When CaMg$_{4}$Y (P$\bar{6}$m2) (-1.6% (0001) biaxial strain) is calculated with GGA-PBEsol, the unit-cell edge length a is 5.997 Å, the unit-cell parameter c is 9.911 Å, the crystal density is 2.434 g/cc, the avg. NN distance r$_{NN}$ is 3.144 Å, the min. Y–1NN distance is 3.493 Å and the largest Y–ligand distance in the first coordination shell is 3.691 Å.
We ran GGA-PBE on AlNW$_{2}$ (P6$_{3}$/mmc) (-1% (11$\bar{2}$0) biaxial strain) and found that its unit-cell edge length a is 2.823 Å, its unit-cell parameter c is 14.74 Å, its crystal density is 13.20 g/cc, its avg. NN distance r$_{NN}$ is 2.321 Å, its min. Al–1NN distance is 2.760 Å and its largest Al–ligand distance in the first coordination shell is 2.869 Å.
We ran GGA-PBEsol on O$_{5}$TaV (I4mm) and found that its unit-cell edge length a is 5.094 Å, its unit-cell parameter c is 9.162 Å, its crystal density is 4.357 g/cc and its avg. NN distance r$_{NN}$ is 1.799 Å.
When C$_{4}$GeSi$_{3}$ (P3m1) (under uniaxial strain of +1.5% in the [0001] direction) is calculated with GGA-PBEsol, the unit-cell edge length a is 3.110 Å, the unit-cell parameter c is 10.35 Å, the crystal density is 3.925 g/cc, the avg. NN distance r$_{NN}$ is 1.905 Å, the min. C–1NN distance is 1.894 Å and the largest C–ligand distance in the first coordination shell is 2.014 Å.
We ran r²SCAN on O$_{3}$Te$_{3}$W$_{2}$ (Cmm2) (at a pressure of 4 GPa) and found that its unit-cell edge length a is 7.370 Å, its b is 9.956 Å, its unit-cell parameter c is 5.298 Å, its crystal density is 6.821 g/cc, its avg. NN distance r$_{NN}$ is 2.118 Å and its average distance from the Te site to its first coordination shell is 2.672 Å.
When InGaAlAs3 (Imm2) (+1.5% biaxial strain in the (100) plane) is calculated with GGA-PBE, the unit-cell edge length a is 4.122 Å, the b is 4.225 Å, the unit-cell parameter c is 17.95 Å, the crystal density is 4.636 g/cc, the avg. NN distance r$_{NN}$ is 2.537 Å and the min. In–1NN distance is 2.659 Å.
We ran GGA-PBEsol on Pb$_{3}$S$_{2}$Se (P$\bar{3}$m1) (-2% (0001) biaxial strain) and found that its unit-cell edge length a is 4.134 Å, its unit-cell parameter c is 21.14 Å, its crystal density is 8.118 g/cc, its avg. NN distance r$_{NN}$ is 2.959 Å, its min. S–1NN distance is 2.938 Å and its largest S–ligand distance in the first coordination shell is 2.942 Å.
When BaMn$_{3}$Sn$_{6}$ (Cmcm) is calculated with GGA-PBE, the unit-cell edge length a is 8.172 Å, the b is 26.70 Å and the unit-cell parameter c is 4.378 Å.
When CVW (Pmn2$_{1}$) is calculated with GGA-PBE, the unit-cell edge length a is 2.959 Å, the b is 5.166 Å, the unit-cell parameter c is 4.619 Å, the crystal density is 11.61 g/cc, the avg. NN distance r$_{NN}$ is 2.047 Å and the min. V–1NN distance is 2.015 Å.
We ran PBE+D3(BJ) on 1T-PtSe2 (P-3m1) (+2.4% biaxial strain in the (0001) plane) and found that its unit-cell edge length a is 3.862 Å, its unit-cell parameter c is 4.667 Å, its crystal density is 9.723 g/cc, its avg. NN distance r$_{NN}$ is 2.547 Å, its min. Pt–1NN distance is 2.547 Å and its largest Pt–ligand distance in the first coordination shell is 2.547 Å. Measurements on unstrained PtSe2 (CdI2 type, P-3m1) find a = 3.732, c = 5.072 Å. Measurements on unstrained PtSe2 (P-3m1) find a density of 9.53 g/cm³.
We ran GGA-PBE on Al$_{3}$As$_{2}$Sb (P3m1) (-3% (11$\bar{2}$0) biaxial strain) and found that its unit-cell edge length a is 4.100 Å, its unit-cell parameter c is 9.926 Å, its crystal density is 3.955 g/cc, its avg. NN distance r$_{NN}$ is 2.469 Å, its min. Al–1NN distance is 2.438 Å and its largest Al–ligand distance in the first coordination shell is 2.629 Å.
When AgCrDyO$_{4}$ (P4/nmm) is calculated with PBE+U, the unit-cell edge length a is 3.610 Å and the unit-cell parameter c is 13.45 Å.